- Ba2GeS3F2 (No. 62): r2SCAN with spin–orbit coupling hole-band spin splitting 0.00 meV, k-linear spin-splitting coefficient of the valence band 0.00 eV Å, conduction-band spin splitting 0.00 meV, conduction-band spin-splitting coefficient α 0.00 eV Å
- C9H13FN6O3 (No. 2): r2SCAN with spin–orbit coupling hole-band spin splitting 0.00 meV, k-linear spin-splitting coefficient of the valence band 0.00 eV Å, conduction-band spin splitting 0.00 meV, conduction-band spin-splitting coefficient α 0.00 eV Å
- Cs4KF5 (No. 87): r2SCAN with spin–orbit coupling hole-band spin splitting 0.00 meV, k-linear spin-splitting coefficient of the valence band 0.00 eV Å, conduction-band spin splitting 0.00 meV, conduction-band spin-splitting coefficient α 0.00 eV Å
- YAg2ScS4 (No. 10): r2SCAN with spin–orbit coupling hole-band spin splitting 0.00 meV, k-linear spin-splitting coefficient of the valence band 0.00 eV Å, conduction-band spin splitting 0.00 meV, conduction-band spin-splitting coefficient α 0.00 eV Å
- HgIn4P4S (No. 160): r2SCAN with spin–orbit coupling hole-band spin splitting 1 meV, k-linear spin-splitting coefficient of the valence band 0.06 eV Å, conduction-band spin splitting 0.00 meV
- C10H10N2O7S2Zn2 (No. 15): r2SCAN with spin–orbit coupling hole-band spin splitting 0.00 meV, k-linear spin-splitting coefficient of the valence band 0.00 eV Å, conduction-band spin splitting 0.00 meV, conduction-band spin-splitting coefficient α 0.00 eV Å
- YTaRh2Sb2 (No. 31): r2SCAN with spin–orbit coupling hole-band spin splitting 13 meV, k-linear spin-splitting coefficient of the valence band 0.13 eV Å, conduction-band spin splitting 69 meV, conduction-band spin-splitting coefficient α 0.59 eV Å
- Rb2LaAcSe4 (No. 10): r2SCAN with spin–orbit coupling hole-band spin splitting 0.00 meV, k-linear spin-splitting coefficient of the valence band 0.00 eV Å, conduction-band spin splitting 0.00 meV, conduction-band spin-splitting coefficient α 0.00 eV Å
- WS8Cl6 (No. 2): r2SCAN with spin–orbit coupling hole-band spin splitting 0.00 meV, k-linear spin-splitting coefficient of the valence band 0.00 eV Å, conduction-band spin splitting 0.00 meV, conduction-band spin-splitting coefficient α 0.00 eV Å
- RhBr3 (No. 163): r2SCAN with spin–orbit coupling hole-band spin splitting 0.00 meV, k-linear spin-splitting coefficient of the valence band 0.00 eV Å, conduction-band spin splitting 0.00 meV, conduction-band spin-splitting coefficient α 0.00 eV Å
- FrPbCl3 (No. 127): r2SCAN with spin–orbit coupling hole-band spin splitting 0.00 meV, k-linear spin-splitting coefficient of the valence band 0.00 eV Å, conduction-band spin splitting 0.00 meV, conduction-band spin-splitting coefficient α 0.00 eV Å
- Rb2K2HgAs2 (No. 166): r2SCAN with spin–orbit coupling hole-band spin splitting 0.00 meV, k-linear spin-splitting coefficient of the valence band 0.00 eV Å, conduction-band spin splitting 0.00 meV, conduction-band spin-splitting coefficient α 0.00 eV Å
- HgCd2F6 (No. 136): r2SCAN with spin–orbit coupling hole-band spin splitting 0.00 meV, k-linear spin-splitting coefficient of the valence band 0.00 eV Å, conduction-band spin splitting 0.00 meV, conduction-band spin-splitting coefficient α 0.00 eV Å
- Li2Si2O5 (No. 60): r2SCAN with spin–orbit coupling hole-band spin splitting 0.00 meV, k-linear spin-splitting coefficient of the valence band 0.00 eV Å, conduction-band spin splitting 0.00 meV, conduction-band spin-splitting coefficient α 0.00 eV Å
- RbIn2TaCl8 (No. 10): r2SCAN with spin–orbit coupling hole-band spin splitting 0.00 meV, k-linear spin-splitting coefficient of the valence band 0.00 eV Å, conduction-band spin splitting 0.00 meV, conduction-band spin-splitting coefficient α 0.00 eV Å
- RaPb2O2Te (P21/m): r2SCAN with spin–orbit coupling hole-band spin splitting 0.00 meV, k-linear spin-splitting coefficient of the valence band 0.00 eV Å, conduction-band spin splitting 0.00 meV, conduction-band spin-splitting coefficient α 0.00 eV Å